Calculated properties

formula	system	functional	remark	result
RuO$_3$* → RuO$_2$* + O* on Ru(0001) precovered with 15.7 Si/nm²	in-plane cell area 1.02 nm²	rev-vdW-DF2	this method puts whole depositions too far uphill; the surface itself rearranges; an adsorbed state may be short-lived; the layer is metastable	reaction energy (each species adsorbed separately) -1.02 eV
breakdown of Rh(C$_2$H$_4$)F$_5$ already adsorbed on Al/Rh-terminated RhAl(110) into RhF$_5$* and C$_2$H$_4$*	-	rev-vdW-DF2	this method puts whole depositions too far uphill	reaction energy (each species adsorbed separately) -1.16 eV
the reaction SiH3SiH* → SiH3* + SiH* on Si-terminated tetragonal MoSi2(112)	-	rev-vdW-DF2	not checked against measurements; the surface itself rearranges	reaction energy (each species adsorbed separately) -0.31 eV
the reaction CH3C(C)O* + O* → CH2C(C)O* + OH* on Mo(321)	-	rev-vdW-DF2	not checked against measurements	reaction energy (each species adsorbed separately) 0.63 eV
dehydrated surface of amorphous SiO$_2$ bearing strained, exposed Si centers and 1.4 free OH groups per square nanometer	reaction [C6H6N]* + Ru(tmm)(CO)3 → [C6H6N]Ru(tmm)(CO)2* + CO (Ru(tmm)(CO)3 = tricarbonyl(trimethylenemethane)ruthenium) at a full inhibitor layer of aniline (bound by aniline → C6H6N* + H*; 1.4 per nm²), A = 1.45 nm² per cell	r2SCAN+rVV10	not checked against measurements; one patch of a glass that a learned potential made; the slab has a lower form	reaction energy (from the separated reactants to the adsorbed products) 0.80 eV; reaction energy (from the separated reactants to the separated products) 1.03 eV
a-Si$_3$N$_4$ surface bearing 4.3 NH$_2$ groups and 4.3 NH groups per nm²	reaction [C2H3O2]* + HfCp2Me2 → Me* + [C2H3O2]Hf(C5H5)2Me (HfCp2Me2 = bis(cyclopentadienyl)dimethylhafnium) at a full inhibitor layer of acetic acid (bound by AcOH + NH2* → C2H3O2* + NH3; 4.3 per nm²), A = 1.16 nm² per cell	ωB97M-V//r2SCAN+rVV10	not checked against measurements; its edge-sharing tetrahedra may be unusually reactive; one patch of a glass that a learned potential made; other bonds change too; the slab has a lower form	reaction energy (from the separated reactants to the adsorbed products) -1.29 eV; reaction energy (from the separated reactants to the separated products) -0.69 eV
dissociation of adsorbed C$_2$H$_5$ into adsorbed C$_2$H$_4$ and adsorbed H on the Si-terminated (021) surface of C49-TiSi$_2$ (indexed with a < c < b)	-	r2SCAN+rVV10//rev-vdW-DF2	not checked against measurements	reaction energy (each species adsorbed separately) 0.28 eV
Cu(111) with 1.1 Cl per nm² on its terrace	etch step *Cu + *Cl → CuCl(g) (the Cu is an adatom, and takes Cl from the terrace), 0.88 nm² cell	RPBE//r2SCAN+rVV10	not checked against measurements	reaction energy (to the separated products) 1.44 eV; reaction energy (to the adsorbed products, before desorption) -0.18 eV; desorption energy of the gaseous product 1.62 eV